Simulation summary

| Compound | Space group | Case | Method | Remark | Result |
|---|---|---|---|---|---|
| an O vacancy near the interface of Al2O3 on GaN(0001) | - | 0.8 Å into the amorphous Al2O3 from interface 1, the Ga face, (0001), of GaN against Al2O3, at a site bonded to 2 Al + 1 Ga | HSE06 | one site in one model; a lower structure may be missing; this method missed its lab check; includes rebonding | configuration-coordinate difference ΔQ between the +2 and 0 charge states 12.5 amu^½ Å |
| TiPt$_8$ | I4/mmm | - | HSE06 | not checked against measurements; this method has a lower state, which isn't used | areal ballistic conductance for transport normal to the (001) plane 0.999 ×10¹⁵ S/m²; areal ballistic conductance for transport normal to the (100) plane 0.923 ×10¹⁵ S/m²; areal ballistic conductance for transport normal to the (110) plane 0.911 ×10¹⁵ S/m²; areal ballistic conductance for transport normal to the (101) plane 1.00 ×10¹⁵ S/m²; areal ballistic conductance for transport normal to the (111) plane 0.996 ×10¹⁵ S/m²; mean ballistic G/A, averaged over all planes 0.962 ×10¹⁵ S/m² |
| amorphous In-Ga oxide (In:Ga = 1:1) | - | O atom (bonded to 2 In and 1 Ga at 1.85 to 2.15 Å) (the lower in coupling of 2 such), defect-free, quenched sample 4 | r2SCAN | such values missed their lab check; a learned potential made the glass | C_Q (e²qQ/h) of ¹⁷O 3.83 MHz; quadrupolar asymmetry 0.08 |
| amorphous Al$_2$O$_3$ with 7.2 OH/nm² | - | reaction O-H* + Si(nBu)(OH)3 → O-Si(nBu)(OH)2* + H2O (Si(nBu)(OH)3 = butyltrihydroxysilane), 1.11 nm² cell, gas at 10 Pa | transition-state theory on optB88-vdW//r2SCAN+rVV10 | r2SCAN+rVV10 missed its lab check on sticking probabilities; a lower path may exist; one patch of a glass that a learned potential made; the saddle covers only part of the step; the slab has a lower form; with estimated vibrations | lg(r$_{net}$ / s⁻¹) per site, competing pathways excluded, T = 150 °C -1.7; lg(r$_{net}$ / s⁻¹) per site, competing pathways excluded, T = 250 °C 0.9; lg(r$_{net}$ / s⁻¹) per site, competing pathways excluded, T = 350 °C 2.1; lg(r$_{net}$ / s⁻¹) per site, competing pathways excluded, T = 450 °C 1.2 |
| unimolecular decomposition of ReO$_2$Cl$_2$(g) to ReOCl$_2$(g) and O(g) | - | - | CCSD(T)//ωB97X-D3(BJ) | not checked against measurements; some of this molecule's thresholds have a large triples correction | D_0 5.66 eV |
| wurtzite GaN | P6$_3$mc | Li replacing Ga, charge -2, atom: Ga with 4 N at 1.88 to 1.98 Å, 3.1 Å from the defect | r2SCAN | - | QTAIM atomic charge of Ga in the ground state 1.61 e; Δq$_{Bader}$(Ga) relative to the pristine bulk 0.00 e |
| the reaction Al(N(CH3)2)Cl* → AlCl* + N(CH3)2* on Al-terminated θ-CuAl2(001) | - | - | r2SCAN+rVV10//rev-vdW-DF2 | this method puts whole depositions too far uphill | Δ$_r$E for separately adsorbed species 0.71 eV |
| ligand-exchange reaction MoOCl$_4$ + SiH$_3$N(CH$_3$)$_2$ → MoO(N(CH$_3$)$_2$)Cl$_3$ + SiH$_3$Cl in the gas phase | - | - | transition-state theory with Eckart tunneling on ωB97M-V//ωB97X-D3(BJ) | not checked against measurements | log10(k$_∞$/k$_{coll}$) at 100 °C -10.3; log10(k$_∞$/k$_{coll}$) at 200 °C -9.6; log10(k$_∞$/k$_{coll}$) at 300 °C -9.1; log10(k$_∞$/k$_{coll}$) at 400 °C -8.8 |
| InAs | F-43m | 90° Shockley partial, Burgers vector 1/6⟨112⟩, line along ⟨110⟩, glide plane (111), core structure: glide set, with the single-period reconstruction, dipole array with cores 21 Å apart | r2SCAN | not checked against measurements | shortest In–As bond in the In dislocation core 2.60 angstrom; longest In–As bond length in the In dislocation core 2.75 angstrom; In–In bond distance in the In core 2.84 angstrom |
| InGaZnO$_4$ | P2/m | pair made of the O self-interstitial and the O self-interstitial, Ga and Zn ordered in rows, charge -2, C1 symmetry, atom: the defect's O nearest to O, with 1 O, 1 Ga and 2 Zn as neighbours | r2SCAN | the structure may be metastable in r2SCAN; may depend on the cell's size and k-points | single-atom spring constant k$_{max}$ along the stiffest direction with all other atoms clamped 26.5 eV/Å²; second-largest eigenvalue of the single-atom Hessian (all other atoms frozen) 16.6 eV/Å²; smallest eigenvalue of the on-site force-constant matrix with all other atoms held fixed 4.95 eV/Å² |
| gas-phase reaction GaH2(OSiMe3) → GaH + SiMe3(OH) | - | - | transition-state theory on r2SCAN-D4//PBE0-D3(BJ) | not checked against measurements | lg(k∞/s⁻¹) at T = 200 °C -10.9; lg(k∞/s⁻¹) at T = 300 °C -6.6; lg(k∞/s⁻¹) at T = 400 °C -3.5 |
| interstitial O in amorphous Ga-Zn oxide (Ga:Zn = 1:5) | - | at a site where it rests at charge 0 as a peroxide ion, with O bonded to Zn at 1.93 Å, Zn at 1.95 Å, and O bonded to Zn at 1.95 Å, Ga at 1.98 Å | HSE06 | a learned potential made the glass; not checked against measurements, and a related check on crystals missed; a single hole may be bound too weakly; one site in one model | (0/−1) CTL below the CBM 0.44 eV; (−1/−2) CTL below the CBM 1.60 eV; (0/−1) CTL above the VBM 2.07 eV; (−1/−2) CTL above the VBM 0.91 eV |
| Ni$_2$Al$_3$ | P$\bar{3}$m1 | randomly placed Al vacancies, 6.0 per 100 lattice sites, or 10% of the Al sites | PBEsol | - | Fermi-level DOS per atom 0.37 states/(eV atom) |
| bare Cu(111) | - | Hf(NO3)4 adsorbed, 0.88 nm² cell, gas at 10 Pa | transition-state theory on r2SCAN+rVV10 | the adsorbed molecule has a nearly broken bond | log10(θ) at adsorption-desorption equilibrium for the intact molecule, 250 °C, reactions ignored -0.5 |
| non-crystalline In–Ga–Zn oxide with [In]:[Ga]:[Zn] = 1:1:2 | - | Ga atom (bonded to 4 O at 1.80 to 1.89 Å), defect-free, quenched sample 2 | HSE06 on r2SCAN geometries | such values missed their lab check; a learned potential made the glass | quadrupole interaction constant C_Q of the ⁷¹Ga nucleus -14.8 MHz |
| gas-phase dissociative electron attachment e⁻ + Zr(NH2)(NMe2)2 → Zr(NH2)(NMe2) + NMe2⁻ | - | - | r2SCAN-D4//ωB97X-D3(BJ) | not checked against measurements; a ground state's spin is unsure | thermochemical reaction threshold ΔE(0 K) 3.43 eV |
| cluster of 6 Pt atoms on the bare TaC(100) surface | - | lowest form found, unreacted with the surface | RPBE | the same calculation in r2SCAN+rVV10 missed its lab check | −E$_{form}$ per atom of the adsorbed cluster, relative to isolated adatoms (positive = stable) 0.45 eV; E$_{form}$ per atom (vs. bulk metal) 0.23 eV; binding energy per atom relative to free atoms (positive = bound) 4.60 eV; splitting energy into 4-atom + 2-atom adsorbed clusters 0.53 eV; splitting energy into 3-atom + 3-atom adsorbed clusters 0.65 eV |
| vacuum-separated ZrO$_2$ (112) slab containing 8 cation planes and constructed from the tetragonal structure (space group P42/nmc) | - | indexed on a 3.6 × 3.6 × 5.2 Å cell, with 3 × (O added as a peroxide) on each face per 37 Å² cell | r2SCAN+rVV10 | the same calculation in HSE06 missed its lab check; the k-mesh can miss a band edge | depth of the bulk valence band maximum below the average of the two surface vacuum levels 8.71 eV |
| Y/Nb co-substituted Pca2₁ ZrO$_2$ (Y on 6.25% of cation sites, Nb on 6.25% of cation sites) | - | (001) film at +2% biaxial strain, one quasi-random Zr28Y2Nb2O64 cell, single domain, axis 1 the long one and 3 along the polarization as counted from fluorite | r2SCAN+rVV10 | not checked against measurements | second-order elastic constant C11 218 GPa; second-order elastic constant C22 344 GPa; second-order elastic constant C33 333 GPa; second-order elastic constant C23 100 GPa; second-order elastic constant C13 58 GPa; second-order elastic constant C12 58 GPa |
| HfF$_4$ adsorbed on Ru(0001)-(2×2)-O with 0.25 ML O in hcp hollows | - | coverage 0.99 per nm², intact | r2SCAN+rVV10 | - | minimum F-Ru distance between adsorbate F and surface Ru 2.36 angstrom; minimum Hf-O distance between adsorbate Hf and surface O 2.17 angstrom; largest Hf-F bond length change, adsorbed minus free molecule 0.143 angstrom |
| W(cyclo[CCHCHCHCH])Cp adsorbed on W(110) | - | - | RPBE//rev-vdW-DF2 | the same calculation in rev-vdW-DF2 missed its lab check | formation energy relative to W(s), CH$_4$(g) and H$_2$(g) 11.37 eV |
| bare C54-TiSi2(001) | - | surface Ti atom (bonded to 8 Si, and to O of the adsorbate; level with the adsorbate-free surface's top heavy atom) beside intact adsorbed iPrOH, coverage 0.64 per nm² | RPBE ΔSCF on r2SCAN+rVV10 geometries | its lab check passed, but had no case like this; the thin slab distorts; the surface is metastable, as it has a lower form; its calibration, in a metal, may not carry over | Ti 2p3/2 core-electron binding energy (CEBE) from E$_F$ on a scale anchored to one measured line 454.06 eV |
| amorphous HfO$_2$ with 6.7 OH/nm² | - | reaction O-H* + Hf(OtBu)4 → O-Hf(OtBu)3* + tBuOH (Hf(OtBu)4 = tetrakis(tert-butoxo)hafnium) at a full inhibitor layer of acetylacetone (enol) (bound by Hacac + OH* → C5H7O2* + H2O; 3.3 per nm²), less one molecule per cell,, 1.19 nm² cell | HSE06-D3(BJ)//r2SCAN+rVV10 | not checked against measurements; a surface atom is drawn up, over an unknown barrier; an unconfirmed saddle; crowded by its periodic images; one patch of a glass that a learned potential made | ΔE‡ (from the adsorbed state) 2.04 eV |
| B1 MgO | - | vacancy-assisted diffusion of substitutional In on Mg sites, path: the lowest for long-range travel, charge -1 | PBEsol | a rival form or path lies close; not checked against measurements | ΔV$_m$ (> 0 if the migration barrier rises under compression) 2.8 Å³; dE_m/dε for in-plane biaxial strain, (001) plane (ε > 0 in tension, min. over orientations) -108 meV/%; highest slope of migration energy vs. tensile biaxial strain in the (001) plane among hop orientations -3 meV/%; (∂E$_m$/∂ε)_min over orientations, uniaxial stress along [110], tension positive -154 meV/%; highest change in migration barrier per unit tensile strain over all orientations, uniaxial stress along [110] 53 meV/% |